{"formula": "SnPbTi2O6", "sg": "I4mm", "xc": "RPA@r2SCAN", "mixing energy relative to PbTiO₃ and SnTiO₃ in the P4mm structure [meV/atom]": -6.257}
{"formula": "As1 F6 Tl1", "sg": "R-3", "case": "under biaxial strain of -1.5% in the (11-20) plane", "xc": "r2SCANh", "theoretical bandgap [eV]": 6.1}
{"formula": "CdHgZn2Te4", "sg": "P-42m", "xc": "Stillinger-Weber (force field)", "atomic volume [A^3/atom]": 31}
{"formula": "MgO", "sg": "Fm-3m", "case": "+3.6% biaxial strain in the (110) plane, other dimensions held", "xc": "HSE06+BSE", "real part of the complex refractive index at 589 nm with excitonic effects": 1.886, "lab value": "unstrained MgO (Fm-3m): refractive index = 1.74 (mean index)"}
{"formula": "Ba2 Ni1 O6 Pd1", "sg": "P3m1", "xc": "r²SCAN", "remark": "doubtful", "mean electronic dielectric constant ε∞": 5.447, "directionally averaged long-wavelength refractive index": 2.334}
{"formula": "C4 Cr2 Mo1 Si1", "sg": "P3m1", "case": "same cell size and shape as Ti₂SiMoC₄", "xc": "PET-OMat-S (machine-learned potential)", "minimum optical phonon frequency ω_min at the Γ point (imaginary modes negative) [cm⁻¹]": 88.67}
{"formula": "ordered PbSe₀.₈Te₀.₂", "sg": "C2/m", "case": "uniaxial strain ∥ [001]: +0.75%", "xc": "SevenNet-0 (machine-learned potential)", "elastic strain energy [meV/atom]": 0.164, "uniaxial stress (+ tensile, − compressive) [GPa]": 0.222}
{"formula": "Ag1 S2 Sc1", "sg": "C2", "xc": "PBEsol", "theoretical minimum direct band gap [eV]": 1.431}
{"formula": "Au1 Zn3 Zr4", "sg": "P4/mmm", "xc": "r2SCAN+SOC", "atomic volume [A^3/atom]": 19}
{"formula": "B2 Fe1 Re1", "sg": "Amm2", "xc": "HSEsol", "remark": "doubtful; without LO-TO splitting", "highest optical phonon frequency at Γ [cm⁻¹]": 759}
{"formula": "Co1 Ni3", "sg": "R-3m", "case": "under biaxial strain of +1.6% in the (0001) plane", "xc": "HSE06", "net spin moment [Bohr magnetons per atom]": 1.2, "lab value": "unstrained Co0.25Ni0.75 (alloy, fcc, Fm-3m): saturation moment per atom = 0.876 μB (298 K)"}
{"formula": "Cu2 Mo1 Pt3", "sg": "P4/mmm", "xc": "PBEsol", "minimum optical phonon frequency ω_min at the Γ point (imaginary modes negative) [cm⁻¹]": 65.95, "300 K lattice-scattering resistivity in the basal plane [uOhm cm]": 10.27, "phonon contribution to the c-axis resistivity at 300 K [uOhm cm]": 16.62, "λep": 0.292, "electronic mean free path at T = 300 K [nm]": 9.178}
{"formula": "Al6 Cu1 Pt4 Rh1", "sg": "I4/mmm", "xc": "PBEsol", "near-Fermi-level density of states (DOS, window half-width ≈ 0.4 eV) [states/eV per atom]": 0.345}
{"formula": "3R-MoS₂", "xc": "HSE06+D3(BJ)", "theoretical minimum direct band gap [eV]": 2.381}
{"formula": "LiAlGe", "sg": "F-43m", "xc": "PBEsol", "near-Fermi-level density of states (DOS, window half-width ≈ 0.2 eV) [states/eV per atom]": 0.031}
{"formula": "Ca2AlGeP", "sg": "P21/m", "xc": "LAK", "theoretical bandgap [eV]": 0.3}